First-principles data

| Formula | Case | Theory | Remark | Segregation energy from its most stable site in bulk Rh (negative if bound) [eV] |
|---|---|---|---|---|
| Au grain-boundary diffusion in fcc Rh along the Σ5 (310)[001] symmetric tilt boundary | - | RPBE | the same calculation in r2SCAN missed its lab check | -0.59 |
| F diffusing along the Rh(111)/TiN(111) CSL interface (Ti termination) | matched at 16:13 surface cells, rotated by 13.9°, TiN strained by -0.4% and -0.4% | PBEsol | the same calculation in r2SCAN missed its lab check; an idealized interface | -2.32 |